Computed values

AlCdSbSe (space group Pmn21), temperature: 600, bands: hse06, carriers: holes, doping: 19 by AMSET without the carriers' screening of phonons (r²SCAN's bands fitted to HSE06's, with spin-orbit coupling) -> thermoelectric power from AMSET for 10¹⁹ holes/cm³ at 600 K 333 uV/K, maximum p-type power factor at 600 K from AMSET 10.5 μW/(cm K²), doping-optimised p-type AMSET power factor along the most favourable axis at 600 K 24.8 μW/(cm K²), thermoelectric power factor (PF) anisotropy ratio, best/worst axis, with hole doping optimized for the best axis (AMSET, T = 600 K) 105.2, peak p-type ZT at 600 K with an assumed lattice thermal conductivity 0.50
Br2GeSr3 (space group C2/m), temperature: 600, bands: hse06, carriers: holes, doping: 19 by AMSET without the carriers' screening of phonons (r²SCAN's bands fitted to HSE06's, with spin-orbit coupling) -> thermoelectric power from AMSET for 10¹⁹ holes/cm³ at 600 K 456 uV/K, maximum p-type power factor at 600 K from AMSET 2.5 μW/(cm K²), doping-optimised p-type AMSET power factor along the most favourable axis at 600 K 3.9 μW/(cm K²), thermoelectric power factor (PF) anisotropy ratio, best/worst axis, with hole doping optimized for the best axis (AMSET, T = 600 K) 91.1, peak p-type ZT at 600 K with an assumed lattice thermal conductivity 0.15
ordered ZnSe0.25S0.75 (space group Pmm2), temperature: 600, bands: hse06, carriers: holes, doping: 19 by AMSET without the carriers' screening of phonons (r²SCAN's bands fitted to HSE06's, with spin-orbit coupling) -> thermoelectric power from AMSET for 10¹⁹ holes/cm³ at 600 K 391 uV/K, maximum p-type power factor at 600 K from AMSET 6.8 μW/(cm K²), doping-optimised p-type AMSET power factor along the most favourable axis at 600 K 10.5 μW/(cm K²), thermoelectric power factor (PF) anisotropy ratio, best/worst axis, with hole doping optimized for the best axis (AMSET, T = 600 K) 3.5, peak p-type ZT at 600 K with an assumed lattice thermal conductivity 0.30
AlTe (aluminium monotelluride) (space group P63/mmc) by AMSET without the carriers' screening of phonons (r²SCAN's bands fitted to HSE06's, with spin-orbit coupling) -> thermoelectric power from AMSET for 10¹⁹ holes/cm³ at 600 K 294 uV/K, intrinsic hole–polar-phonon scattering rate at 600 K 58.5 per ps